Calculated properties

r2SCAN+rVV10 run on MoSi₂(110) deposited on ZnSiAs₂(110) (remark: this method failed a lab check: work of separation) finished: work of separation = 1.63 J/m²
r2SCAN+rVV10 run on AlN(10-10) deposited on Se(10-10) finished: work of separation = 0.770 J/m², smallest cross-interface atomic separation = 1.99 Å, interfacial dipole shift = 0.0106 eV
r2SCAN+rVV10 run on Ir(110) deposited on Cu₃VSe₄(110) (remark: this method failed a lab check: work of separation) finished: work of separation = 2.79 J/m²
r2SCAN+rVV10 run on Re(0001) on top of Nb₂O₅(100) (B-type pentoxide structure) (remark: this method failed a lab check: a work of adhesion's change between two substrates) finished: work of separation = 1.47 J/m², adhesion work (no more than twice the surface energy of the metal) = 1.47 J/m², wetting angle θ = 123 degrees
r2SCAN+rVV10 run on TiN(100) deposited on SrAs(10-10) (remark: this method failed a lab check: work of separation) finished: work of separation = 0.917 J/m²
r2SCAN+rVV10 run on HfTe₅(010) deposited on HfRu(111) finished: work of separation = 2.42 J/m², smallest cross-interface atomic separation = 2.67 Å, ΔΦ (HfTe₅ relative to HfRu) = 0.265 eV
r2SCAN+rVV10 run on Mo₂N(001) deposited on AuSn(10-10) finished: work of separation = 2.25 J/m², smallest cross-interface atomic separation = 2.58 Å, ΔΦ (Mo₂N relative to AuSn) = -0.762 eV
r2SCAN+rVV10 run on CdBr₂(0001) [4H polytype] deposited on hexagonal MoTe₂(0001) finished: work of separation = 0.218 J/m², smallest cross-interface atomic separation = 3.80 Å, interfacial dipole shift = -0.0389 eV
r2SCAN+rVV10 run on BaO(100) deposited on As₂Te₃(100) finished: work of separation = 0.333 J/m², smallest cross-interface atomic separation = 2.13 Å, interfacial dipole shift = -1.66 eV
r2SCAN+rVV10 run on P42/mnm GeO2(100) on Fm-3m SrS(100) finished: work of separation = 0.710 J/m², smallest cross-interface atomic separation = 2.40 Å, interfacial dipole shift = 2.95 eV
r2SCAN+rVV10 run on P63/mcm Ti5Si3(10-10) on Pbcn CaNb2O6(010) (remark: this method failed a lab check: work of separation) finished: work of separation = 2.57 J/m²
r2SCAN+rVV10 run on F-43m CdTe(110) on P-4m2 HgCdTe2(100) [zincblende (110)], fit 2 finished: work of separation = 0.745 J/m², smallest cross-interface atomic separation = 2.82 Å, interfacial dipole shift = 0.113 eV